{"formula": "orthorhombic Sn8AuNi", "sg": "C222", "case": "-1.5% strain applied along the [010] axis", "xc": "PBEsol", "cell parameter a [Å]": 6.433, "lattice parameter b [Å]": 11.26, "c [Å]": 6.442, "mass per unit volume [g/cm³]": 8.582, "mean nearest-neighbour distance [Å]": 2.709, "minimum distance from Ni to its nearest neighbors [Å]": 2.690}
{"formula": "Cs2TlGaBr3F3", "sg": "R3m", "xc": "HSE06@PBE", "calculated Eg (direct) [eV]": 2.401}
{"formula": "trigonal InCdCuO3", "sg": "P3m1", "case": "P = 15 GPa", "xc": "PET-MAD-S 1.6 (machine-learned potential)", "cell volume per atom [A^3/atom]": 11.1}
{"formula": "monoclinic Mo2TiHfSi8", "sg": "Pm", "case": "(100) biaxial strain, ε = +0.8%", "xc": "r2SCAN", "cell volume per atom [A^3/atom]": 14.9}